Calculated properties

- CaMn8S16 [P-3m1]: r²SCAN+rVV10 Ca root mean square displacement (1D RMSD) at 298 K 0.111 Å, Mn root mean square displacement (1D RMSD) at 298 K 0.087 Å, S root mean square displacement (1D RMSD) at 298 K 0.095 Å
- A15 V$_3$Ir: r2SCAN temperature coefficient of resistivity at room temperature 0.40 % per K, resistivity ρ at T = 77 K 1.5 μΩ cm, 8 nm wire resistivity at room temperature along the best of three axes 32 μΩ cm, current-weighted electron mean free path at room temperature 8.4 nm, τ$_{Drude}$ (300 K) 18 fs, electronic contribution to the thermal conductivity at room temperature (Wiedemann–Franz law) 44 W/m·K
- InAlMoO6 [P42nm]: r2SCAN highest lattice vibrational frequency 847 cm^-1, centroid of the phonon DOS 402 cm^-1, first-moment Debye temperature 772 K, widest phononic band gap 0 cm^-1, energy of zero-point lattice vibrations 74.9 meV/atom, specific heat c$_v$ at 298 K 0.487 J/g·K
- MgP$_4$O$_{11}$ [P2$_1$/c, #14]: r2SCAN frequency of the strongest IR mode 927 cm^-1, I$_{IR}$ of the strongest band 1916 km/mol, total IR intensity 11391 km/mol, maximum polar LO phonon wavenumber 1424 cm^-1
- ordered Mg$_{0.75}$Hg$_{0.25}$O [Cmmm, #65], for T = 300 K: r2SCAN lattice contribution to the thermal conductivity parallel to a 3.0 W/m·K, lattice thermal conductivity along [010] 2.8 W/m·K, lattice thermal conductivity along [001] 4.8 W/m·K
- Ca$_2$MnN$_3$ [P-1, #2]: r2SCAN Ca root mean square displacement (1D RMSD) at 0 K 0.049 Å, Mn root mean square displacement (1D RMSD) at 0 K 0.037 Å, N root mean square displacement (1D RMSD) at 0 K 0.060 Å
- ordered MgSe$_{0.75}$S$_{0.25}$ [Pm-3m, #221], hole transport: HSE06 + SOC thermopower S with 1e+18 carriers/cm³ at 900 K 742 μV K⁻¹, thermopower S with 1e+19 carriers/cm³ at 900 K 544 μV K⁻¹, thermopower S with 1e+20 carriers/cm³ at 900 K 349 μV K⁻¹, thermopower S with 1e+21 carriers/cm³ at 900 K 176 μV K⁻¹
- ErPO4 [I41/amd]: r2SCAN frequency of the strongest IR mode 992 cm^-1, I$_{IR}$ of the strongest band 2142 km/mol, total IR intensity 4680 km/mol, maximum polar LO phonon wavenumber 1191 cm^-1
- GaCrV$_2$O$_6$ [R3, #146]: r²SCAN+U (remark: without LO-TO splitting) ω$_{max}$(Γ) 682 cm^-1
- TiNiGe [Pnma, #62]: r2SCAN percent expansion of the a axis for 1% volume expansion 0.39, per cent change in b-axis length for a unit-cell volume change of 1 per cent 0.33, relative change in cell parameter c (%) for a relative volume change of 1% 0.28
- Ag2HgSiSe2S2 [C2]: r2SCAN maximum Pockels coefficient r$_{max}$ 16.4 pm/V, largest EO figure of merit n³r 351 pm/V, maximum electro-optic figure of merit n³r/ε (ε along the field) 24.7 pm/V
- Ca$_2$BiGaO$_6$ [P2$_1$/c, #14]: r2SCAN average phonon frequency of the Ca atoms 216 cm^-1, average phonon frequency of the Bi atoms 164 cm^-1, average phonon frequency of the Ga atoms 215 cm^-1, average phonon frequency of the O atoms 395 cm^-1
- BaGe$_4$O$_9$ [P321, #150], conduction electrons: r²SCAN + SOC thermopower S with 1e+18 carriers/cm³ at room temperature -371 μV K⁻¹, thermopower S with 1e+19 carriers/cm³ at room temperature -184 μV K⁻¹, thermopower S with 1e+20 carriers/cm³ at room temperature -52 μV K⁻¹
- Fe(C$_4$H$_4$N$_8$)(SCN)$_2$·2H$_2$O [P-1, #2]: r²SCAN+rVV10 and r²SCAN effective longitudinal optical phonon frequency 46 meV
- Ca$_3$CuIrO$_6$ [C2/c, #15]: r²SCAN and HSE06 maximum polar LO phonon wavenumber 672 cm^-1
- ZnTeO$_3$ [Pbca, #61]: r2SCAN ion-clamped dielectric constant 4.00, ionic dielectric constant 7.76, optical index n 2.00, birefringence 0.187, sub-gap reflectivity R 0.111, α$_e$ 8.59 Å³ per formula unit
- Ca$_2$GeB$_2$O$_7$ [P-42$_1$m, #113], for T = 300 K: r2SCAN lattice component of thermal conductivity (κ$_l$) 7.1 W/m·K, monoisotopic lattice thermal conductivity 7.2 W/m·K, lattice thermal conductivity at a crystallite size of 100 nm 4.6 W/m·K, phonon thermal diffusivity 2.8 mm²/s, ρc_v 2.54 MJ/(m³ K), heat-capacity-weighted relative anharmonic linewidth (% of phonon frequency) 1.7
- TmAgSn [P63mc]: r2SCAN phonon energy at which the cumulative resistivity at 77 K reaches 50% of its total 10 meV
- Hf$_2$Pt$_2$InBi [I-42d, #122], for T = 300 K: r2SCAN 3rd-order/2nd-order force ratio in percent for thermal displacements with classical statistics 14, percent of heat-carrying phonon scattering due to four-phonon processes 4, percentage of lattice thermal conductivity from wave-like tunnelling 2
- Ca(HSeO3)2·H2O [P-1]: r2SCAN frequency of the strongest IR mode 2449 cm^-1, I$_{IR}$ of the strongest band 3884 km/mol, total IR intensity 13918 km/mol, maximum polar LO phonon wavenumber 3493 cm^-1
- TaVO$_5$ [P2$_1$/c, #14]: HSE06 ion-clamped dielectric constant 4.04, optical index n 2.01, birefringence 0.031, sub-gap reflectivity R 0.113, α$_e$ 13.7 Å³ per formula unit
- InSe [C2/m, #12], for T = 600 K: r²SCAN+rVV10 a-axis lattice thermal conductivity of a single 100 nm grain 1.7 W/m·K, lattice thermal conductivity along the b axis within a single 100 nm grain 1.6 W/m·K, intragranular κ$_{lat}$ along the c axis (grain size 100 nm) 0.78 W/m·K
- Ca$_3$GeO$_4$Cl$_2$ [Pnma, #62], for T = 300 K: r2SCAN lattice component of thermal conductivity (κ$_l$) 1.3 W/m·K, monoisotopic lattice thermal conductivity 1.3 W/m·K, lattice thermal conductivity at a crystallite size of 100 nm 1.2 W/m·K, phonon thermal diffusivity 0.66 mm²/s, ρc_v 1.99 MJ/(m³ K), heat-capacity-weighted relative anharmonic linewidth (% of phonon frequency) 4.3
- Gd3ScO6 [Cmc21]: r2SCAN specific heat c$_v$ at 298 K 0.332 J/g·K